First-principles data

Compound	Case	Theory	Remark	Activation barrier (from the adsorbed state) [eV]	Transition-state energy (relative to the separated reactants) [eV]	Reverse barrier (from the adsorbed products) [eV]
Si0.5Ge0.5(100), with OH on each dimer's Si and H on its Ge, on alternate sides of the row	reaction O-H* + SiMe3(NMe2) → O-SiMe3* + HNMe2 (first ligand exchange), cell cross-section 1.22 nm² parallel to the surface	rev-vdW-DF2//r²SCAN+rVV10	r2SCAN+rVV10 missed its lab check on barriers; one random arrangement of the alloy	0.46	-0.35	0.90